Computed values

* amorphous SiO2 surface with an OH density of 4.1 nm⁻², reaction O-H* + HfCp(NMe2)3 → O-Hf(C5H5)(NMe2)2* + HNMe2 (HfCp(NMe2)3 = (cyclopentadienyl)tris(dimethylamido)hafnium) at a full inhibitor layer of butyl(dimethylamino)dimethylsilane (bound by SiMe2(nBu)(NMe2) + H* → SiC6H15* + C2H7N; 2.1 per nm²), less one molecule per cell,, at a gas pressure of 10 Pa, in a 1.45 nm² simulation cell: transition-state theory on r2SCAN+rVV10 (remark: not checked against measurements; an unconfirmed saddle; one patch of a glass that a learned potential made; the slab has a lower form; with estimated vibrations) log10 of the net rate per site in s⁻¹, ignoring competing reactions (150 °C) 4.1, log10 of the net rate per site in s⁻¹, ignoring competing reactions (250 °C) 4.0, log10 of the net rate per site in s⁻¹, ignoring competing reactions (350 °C) 3.4